Simulation summary

Experimentally, SiO2 (amorphous) has an electron affinity of 0.9 eV (300 K, approximate). a silica(110) slab [C222$_{1}$] (13.2 Å thick) was studied in GGA-PBE, where its EA equals 4.93 eV.